Relaxed structures from a DFT study of the reaction O-SiH(OH)2* + H2O → O-Si(OH)3* + H2 (co-reactant's ligand exchange; following O-H* + SiH(NMe2)3 → O-SiH(NMe2)2* + HNMe2 and then O-SiH(NMe2)2* + H2O → O-SiH(NMe2)(OH)* + HNMe2 and then O-SiH(NMe2)(OH)* + H2O → O-SiH(OH)2* + HNMe2; the grafted Si is bonded to one O of the surface) on α-cristobalite SiO2(101) with 4.9 single silanols per nm²

They can include metastable forms, forms that only their symmetry keeps from distorting, and reference structures, such as a clean host or a free molecule. Many lattices were held, and may come from another functional. Learned potentials proposed many of the starting structures, and made any amorphous part.

A slab (18 H, 67 O and 33 Si atoms), relaxed in r2SCAN+rVV10 with the first 40 atoms held:
118
Lattice="12.8567 0 0 -2.0524 12.6918 0 0 0 25" pbc="T T F"
H 7.08 2.814 6
H 3.353 5.987 6
H -0.375 9.16 6
H 8.755 12.333 6
H 1.73 0.184 6.474
H 10.859 3.357 6.474
H 7.132 6.53 6.474
H 3.405 9.703 6.474
O 5.86 1.102 7.332
O 2.133 4.275 7.332
O 11.262 7.448 7.332
O 7.535 10.621 7.332
Si 6.589 2.542 7.355
Si 2.862 5.715 7.355
Si -0.866 8.888 7.355
Si 8.264 12.061 7.355
Si 2.254 0.295 7.843
O 9.267 0.518 7.774
Si 11.383 3.467 7.843
O 5.539 3.691 7.774
Si 7.656 6.64 7.843
O 1.812 6.864 7.774
Si 3.929 9.813 7.843
O 10.941 10.037 7.774
O 0 2.816 7.898
O 9.129 5.989 7.898
O 5.402 9.162 7.898
O 1.675 12.335 7.898
Si 5.232 0.017 8.345
O 2.383 1.84 8.29
Si 1.505 3.19 8.345
O 11.512 5.013 8.29
Si 10.634 6.363 8.345
O 7.785 8.186 8.29
Si 6.907 9.536 8.345
O 4.058 11.358 8.29
O 7.806 2.577 8.414
O 4.078 5.75 8.414
O 0.351 8.923 8.414
O 9.481 12.096 8.414
Si 9.11 1.722 8.848
Si 5.38 4.893 8.849
Si 10.772 11.236 8.849
O 10.409 2.679 8.864
O 6.679 5.851 8.865
Si 1.651 8.066 8.858
O 2.955 9.021 8.866
O -0.773 12.184 8.869
O 5.252 0.618 9.847
O 1.543 3.823 9.83
O 10.675 7.021 9.815
O 6.911 10.172 9.828
O 8.942 1.154 10.349
O 5.201 4.298 10.34
O 10.487 10.656 10.327
O 1.472 7.501 10.363
O 0.135 2.117 11.237
O 9.197 5.351 11.186
Si 9.993 6.76 11.245
Si 4.605 0.39 11.307
Si 0.887 3.552 11.275
O 5.445 8.567 11.302
Si 6.265 9.966 11.288
O 1.772 11.668 11.335
O 3.606 1.619 11.63
O -0.153 4.742 11.611
O 8.968 7.957 11.585
O 5.29 11.204 11.632
Si 11.045 10.812 11.837
Si 9.447 1.397 11.87
Si 5.692 4.531 11.865
Si 1.926 7.695 11.909
O -0.347 10.148 11.896
O 10.902 0.755 12.127
O 7.164 3.922 12.123
O 9.579 2.966 12.226
O 5.804 6.108 12.2
O 3.403 7.087 12.162
O -1.654 12.368 12.245
Si 8.71 4.32 12.343
O 2.028 9.25 12.332
O 5.764 0.427 12.443
Si 12.462 1.075 12.37
O 2.04 3.581 12.413
O 11.147 6.748 12.378
Si 4.95 7.464 12.383
O 7.446 9.963 12.392
Si 1.127 10.598 12.381
Si -0.392 5.881 12.742
Si 8.744 9.068 12.744
O 8.375 0.672 12.831
Si 3.385 2.754 12.768
O 4.645 3.766 12.829
O 0.88 6.873 12.833
O 10.036 10.036 12.842
Si 5.087 12.332 12.776
O -0.152 1.744 13.837
O 8.937 5.027 13.798
O 5.191 8.048 13.894
O 0.98 11.221 13.853
H 9.844 4.979 14.138
O 8.365 8.322 14.145
H 0.744 1.654 14.192
O 3.087 2.074 14.217
O -0.761 5.169 14.162
H 6.122 8.123 14.16
O 4.97 11.626 14.213
H -0.368 4.306 14.337
H 8.707 7.427 14.269
H 1.72 11.476 14.435
H 3.716 1.417 14.538
H 4.337 9.119 15.106
Si 4.288 11.313 15.637
O 2.846 12.13 15.602
O 4.093 9.727 15.828
H 2.412 12.206 16.459
O 5.083 11.949 16.899
H 5.749 11.402 17.32

A slab (18 H, 67 O and 33 Si atoms), relaxed in r2SCAN+rVV10 with the first 40 atoms held:
118
Lattice="12.8567 0 0 -2.0524 12.6918 0 0 0 25" pbc="T T F"
H 7.08 2.814 6
H 3.353 5.987 6
H -0.375 9.16 6
H 8.755 12.333 6
H 1.73 0.184 6.474
H 10.859 3.357 6.474
H 7.132 6.53 6.474
H 3.405 9.703 6.474
O 5.86 1.102 7.332
O 2.133 4.275 7.332
O 11.262 7.448 7.332
O 7.535 10.621 7.332
Si 6.589 2.542 7.355
Si 2.862 5.715 7.355
Si -0.866 8.888 7.355
Si 8.264 12.061 7.355
Si 2.254 0.294 7.843
O 9.266 0.518 7.774
Si 11.383 3.467 7.843
O 5.539 3.691 7.774
Si 7.656 6.64 7.843
O 1.812 6.864 7.774
Si 3.929 9.813 7.843
O 10.942 10.037 7.774
O 0 2.816 7.898
O 9.129 5.989 7.898
O 5.402 9.162 7.898
O 1.675 12.335 7.898
Si 5.232 0.017 8.345
O 2.383 1.84 8.29
Si 1.505 3.19 8.345
O 11.512 5.013 8.29
Si 10.634 6.363 8.345
O 7.785 8.186 8.29
Si 6.907 9.536 8.345
O 4.058 11.358 8.29
O 7.806 2.577 8.414
O 4.078 5.75 8.414
O 0.351 8.923 8.414
O 9.48 12.096 8.414
Si 9.11 1.722 8.846
Si 1.644 8.065 8.847
Si 10.781 11.238 8.85
O 10.409 2.68 8.864
Si 5.378 4.89 8.855
O 6.677 5.852 8.866
O 2.957 9.011 8.872
O -0.772 12.192 8.867
O 5.283 0.632 9.838
O 1.56 3.847 9.815
O 10.655 7.026 9.818
O 6.886 10.131 9.851
O 8.959 1.133 10.34
O 5.207 4.291 10.348
O 1.365 7.493 10.329
O 10.58 10.661 10.344
O 0.183 2.11 11.198
O 9.22 5.36 11.221
Si 4.668 0.357 11.303
Si 0.923 3.548 11.26
Si 10.027 6.76 11.276
O 1.887 11.605 11.291
Si 6.326 9.936 11.352
O 5.562 8.517 11.481
O 3.609 1.531 11.642
O -0.135 4.712 11.621
O 9.022 7.955 11.688
O 5.32 11.143 11.731
Si 9.499 1.383 11.846
O 3.422 6.951 11.841
Si 1.95 7.611 11.829
Si -1.696 10.844 11.846
Si 5.714 4.47 11.879
O -0.229 10.194 11.973
O 10.959 0.738 12.084
O 7.199 3.873 12.091
O 9.633 2.954 12.186
O -1.562 12.402 12.248
Si 12.51 1.087 12.346
Si 8.736 4.289 12.344
O 5.809 6.032 12.277
O 2.119 9.15 12.305
O 5.835 0.431 12.424
O 2.094 3.574 12.376
O 11.215 6.745 12.375
Si 4.888 7.352 12.386
O 7.562 10.028 12.393
Si 1.296 10.547 12.376
O 8.447 0.659 12.826
Si 3.395 2.688 12.756
O 4.688 3.656 12.832
Si -0.347 5.853 12.75
O 0.956 6.811 12.829
Si 8.848 9.13 12.787
O 10.155 10.074 12.85
Si 5.143 12.339 12.813
O -0.131 1.783 13.805
O 8.943 4.943 13.821
O 4.686 7.804 13.928
O 1.426 11.198 13.852
H 0.774 1.742 14.15
O 3.014 2.009 14.188
H 9.848 4.911 14.163
O -0.721 5.157 14.175
H -0.348 4.285 14.349
O 8.508 8.54 14.266
O 5.028 11.769 14.309
H 3.442 1.173 14.409
H 5.405 8.225 14.444
H 8.783 7.642 14.478
H 2.038 10.742 14.466
H 3.521 9.041 14.757
H 6.902 9.692 15.253
O 3.408 9.864 15.272
O 5.973 9.535 15.461
Si 4.807 10.688 15.475
O 4.746 11.545 16.844
H 4.554 11.074 17.657

A slab (18 H, 67 O and 33 Si atoms), relaxed in r2SCAN+rVV10 with the first 40 atoms held:
118
Lattice="12.8567 0 0 -2.0524 12.6918 0 0 0 25" pbc="T T F"
H 7.08 2.814 6
H 3.353 5.987 6
H -0.375 9.16 6
H 8.755 12.333 6
H 1.73 0.184 6.474
H 10.859 3.357 6.474
H 7.132 6.53 6.474
H 3.405 9.703 6.474
O 5.86 1.102 7.332
O 2.133 4.275 7.332
O 11.262 7.448 7.332
O 7.535 10.621 7.332
Si 6.589 2.542 7.355
Si 2.862 5.715 7.355
Si -0.866 8.888 7.355
Si 8.264 12.061 7.355
Si 2.254 0.294 7.843
O 9.266 0.518 7.774
Si 11.383 3.467 7.843
O 5.539 3.691 7.774
Si 7.656 6.64 7.843
O 1.812 6.864 7.774
Si 3.929 9.813 7.843
O 10.942 10.037 7.774
O 0 2.816 7.898
O 9.129 5.989 7.898
O 5.402 9.162 7.898
O 1.675 12.335 7.898
Si 5.232 0.017 8.345
O 2.383 1.84 8.29
Si 1.505 3.19 8.345
O 11.512 5.013 8.29
Si 10.634 6.363 8.345
O 7.785 8.186 8.29
Si 6.907 9.536 8.345
O 4.058 11.358 8.29
O 7.806 2.577 8.414
O 4.078 5.75 8.414
O 0.351 8.923 8.414
O 9.48 12.096 8.414
Si 9.109 1.723 8.848
Si 1.644 8.064 8.85
Si 10.78 11.239 8.849
O 10.41 2.678 8.865
Si 5.378 4.893 8.859
O 6.68 5.849 8.865
O 2.955 9.013 8.87
O -0.772 12.192 8.867
O 5.28 0.629 9.841
O 1.547 3.841 9.818
O 10.666 7.027 9.814
O 6.917 10.126 9.848
O 1.366 7.49 10.331
O 10.568 10.669 10.345
O 8.948 1.154 10.353
O 5.201 4.32 10.36
O 0.144 2.124 11.211
O 9.212 5.358 11.203
Si 4.651 0.365 11.303
Si 0.898 3.558 11.26
Si 10.014 6.762 11.259
Si 6.308 9.927 11.328
O 1.833 11.631 11.279
O 5.512 8.53 11.434
O 3.617 1.559 11.643
O -0.152 4.73 11.613
O 9.001 7.961 11.638
O 5.33 11.175 11.638
Si 1.934 7.62 11.84
Si 9.463 1.402 11.866
Si 5.684 4.524 11.898
O 3.401 6.962 11.879
Si -1.733 10.855 11.854
O -0.267 10.208 11.996
O 10.921 0.765 12.136
O 7.169 3.921 12.119
O 9.578 2.967 12.237
O 5.779 6.079 12.31
O 2.084 9.17 12.285
O -1.605 12.413 12.257
O 5.81 0.394 12.439
Si 12.482 1.105 12.365
O 2.066 3.577 12.377
Si 8.708 4.325 12.352
O 11.185 6.755 12.374
Si 4.86 7.412 12.424
O 7.516 9.988 12.409
Si 1.267 10.559 12.356
Si -0.373 5.867 12.747
O 8.419 0.648 12.847
Si 3.38 2.712 12.758
O 4.658 3.696 12.84
O 0.921 6.832 12.831
Si 8.826 9.108 12.765
O 10.108 10.08 12.844
Si 5.123 12.296 12.786
O -0.147 1.8 13.822
O 8.93 5.03 13.808
O 1.417 11.24 13.829
O 4.673 7.92 13.929
H 9.838 5.005 14.145
H 0.759 1.761 14.164
O 2.998 2.025 14.186
O -0.758 5.163 14.165
O 8.565 8.424 14.227
O 5.017 11.602 14.237
H -0.383 4.291 14.341
H 8.628 7.461 14.281
H 3.451 1.207 14.418
H 5.29 8.481 14.443
H 1.931 10.761 14.485
H 7.549 12.614 14.725
H 7.176 9.197 15.073
O 7.484 11.834 15.284
O 6.297 9.507 15.372
Si 6.032 11.119 15.42
O 5.214 11.468 16.776
H 5.534 11.08 17.593
